{"compound": "AgBa2CuS4", "space_group": "P4/mmm", "method": "PET-OMAD-S (machine-learned potential)", "formation energy from the elements [eV per atom]": -1.09}
{"compound": "Ba4S3Se", "space_group": "Pm-3m", "method": "PET-MAD-S 1.6+D3(BJ) (machine-learned potential)", "v_L (polycrystal) [km s⁻¹]": 4.275, "shear sound speed (polycrystalline) [km s⁻¹]": 2.508, "θ_D from the mean sound velocity [K]": 257.0}